DFT results

underdense amorphous InGaZnO4 of density 5.24 g/cm³, Ga atom (bonded to 4 O; 2.70 Å from the defect) at an O vacancy holding two H (charge 0; as two H on metals; the missing O was bonded to 2 Ga and 2 Zn; nearest metals Ga at 1.8 Å, Zn at 2.1 Å, Ga at 2.7 Å, Zn at 2.7 Å and Zn at 3.6 Å) by DFT-r2SCAN (remark: such values missed their lab check; a learned potential made the glass; includes a lasting rearrangement of the glass) => ⁷¹Ga NMR quadrupolar coupling parameter C_Q -14.4 MHz, electric field gradient asymmetry parameter 0.84
non-crystalline SiO2 with 4.1 surface OH groups per square nanometer, reaction O-H* + CoCp2 → O-Co(C5H5)* + CpH (CoCp2 = bis(cyclopentadienyl)cobalt) at a full inhibitor layer of bis(dimethylamino)dimethylsilane (bound by SiMe2(NMe2)2 + H* → SiC4H12N* + C2H7N; 2.1 per nm²), A = 1.45 nm², P = 10 Pa by transition-state theory on r2SCAN+rVV10 (remark: not checked against measurements; one patch of a glass that a learned potential made; the slab has a lower form; with estimated vibrations) => log10(net TOF / s⁻¹) at 150 °C, without competing reactions -22.9, log10(net TOF / s⁻¹) at 250 °C, without competing reactions -18.7, log10(net TOF / s⁻¹) at 350 °C, without competing reactions -15.9